Compound & System & Theory & Remark & Result \\
\hline
Cu$_{2}$O(100) with a bridging OH density of 5.6 nm⁻², as a model of the native oxide on Cu & reaction O-H* + MoO2Br2 → O-MoOBr2(OH)*, 1.43 nm² supercell & r2SCAN+rVV10 & - & H–O separation at the saddle point for the bond that forms 1.23 angstrom; Mo–O separation at the saddle point for the bond that forms 2.27 angstrom; O–H separation at the saddle point for the bond that breaks 1.21 angstrom; lower bound on the imaginary frequency of the transition state 1405 cm-1 \\
the aqueous cleavage of the Si-N bond of Si(SiH3)(NH2)2-NHSiH3 (a cluster model of silicon-rich nitride) by F⁻ & 3 further explicit waters, etchant at 1 mol/L, associative path & ωB97M-V/SMD//B3LYP-D4 & this method missed its lab check; the vibrations don't confirm a saddle; ωB97M-V's Si-N barriers are far below those from measured etch rates & contribution of the gas-phase electronic energy to Δ‡G at T = 25 °C 4.7 kJ mol⁻¹; continuum solvation contribution to ΔG‡ at 25 °C 2.3 kJ mol⁻¹; ZPE correction to the activation free energy at 25 °C 9.1 kJ mol⁻¹; ΔH$_{therm}$ contribution to ΔG‡(25 °C) -4.4 kJ mol⁻¹; entropic contribution (−TΔS‡) to the Gibbs free energy of activation at 25 °C 65.0 kJ mol⁻¹ \\
wz-GaN:Zn,Si with 4.17% Zn and 4.17% Si as percentages of all cation sites & fully relaxed Ga$_{44}$Zn$_{2}$Si$_{2}$N$_{48}$ supercell, one special quasi-random structure & DFT-LDA & not checked against measurements & a-axis lattice parameter 3.145 angstrom; lattice constant c 5.131 angstrom \\
gaseous TiF4 & name: titanium tetrafluoride & PBE0-D3(BJ)//ωB97X-D3(BJ) & - & ionization energy without geometry relaxation 14.92 eV \\